Within r2SCAN+rVV10, one triplet O2 molecule in Y2O3 with an amorphous structure (at rest in the lowest-energy site of one cell, centered 1.37 Å from the nearest atom of the pristine glass, shortest O–O contact 2.54 Å) (remark: a learned potential made the glass; bonds of the glass change; the search can miss sites where the gas takes an electron or reacts; counted from a lower form of the glass; the gas is partly an ion, which semilocal DFT favours; some of the gas's spin passes to the glass) is found to have a q_Bader(molecule) of -0.51 e, a fraction of the free-molecule spin retained on the molecule of 0.74, a bond length of the molecule of 1.279 Å, a largest shift in position of a host atom of 2.42 Å and a strain energy of the glass network of 0.54 eV.